| Formula | Symmetry | System | Theory | Remark | Result |
|---|---|---|---|---|---|
| 1T-HfS2 | P-3m1 | substitutional Mg impurity at the Hf site (Mg_{Hf}), 1 of 9 replaced | PET-OMat-S (machine-learned potential) | doubtful: it includes the strain energy of another functional's geometry | ΔE_sub 3.99 eV |
| Ru4Co | - | (0001) film, about 11 Å thick ({111} on the underlying cubic axes), with Ir for the outermost Ru | MS-B86bl | - | net magnetic moment μ 0.38 μ_B/atom |
| BaCaMo2O8 | I-4 | - | DFT (r2SCAN) | doubtful | electron effective mass m* 2.43 m_0 |
| ordered LuTa0.5Nb0.5O4 | P2 | - | hybrid DFT (HSE06) | - | calculated largest gap near E_F 5.315 eV; calculated E_gap (HOMO-LUMO) 5.315 eV |
| PbSnSTe | P21/m | - | hybrid DFT (HSE06) | - | shortest interatomic contact 2.709 Å |
| CrNi2(001) surface | I4/mmm | film thickness 21.3 Å | MEAM (force field) | - | surface energy γ 1.76 J/m² |
| ordered NaLiMg0.5Zn0.5Te2 | Cm | - | DFT (r2SCAN) | - | electron effective mass m* 0.20 m_0 |
| Pd8Te | - | (110) thin film, about 12 Å thick, with nickel in place of the outermost palladium | HISS | - | calculated VBM–CBM gap 0.00 eV |
| Cu8Ge(100) surface | I4/mmm | film thickness 15.3 Å | DFT (r2SCAN) | - | D(E) averaged from about 0.2 eV below to about 0.2 eV above E_F 0.269 states/eV per atom |
| Cs2AuMnBr6(100) surface | I4/mmm | film thickness 3.9 Å | HISS | - | ionization energy 7.15 eV |
| TaNb2Mo3 | Amm2 | - | r²SCAN+SOC | doubtful: it includes the strain energy of another functional's geometry | formation energy -0.10 eV per atom |
| NbVO5 | P21/m | - | MACE-MPA-0 (machine-learned potential) | - | B_0 87 GPa |
| PdNb2Se6 | C2/m | neutral Nb interstitial, 27-atom cell, from the pure elements | r²SCAN+rVV10 | - | E_f 0.34 eV |
| Sr4SeSI4 | C2/m | - | PBEsol+D3 | doubtful | electron effective mass m* 0.59 m_0 |
| MnV2ZrO6 | R3 | - | HISS | doubtful | calculated largest gap near E_F 3.571 eV |
| Mg5Ag6Al | C2/m | - | hybrid DFT (HSE06) | - | D(E) averaged from about 0.4 eV below to about 0.4 eV above E_F 0.232 states/eV per atom |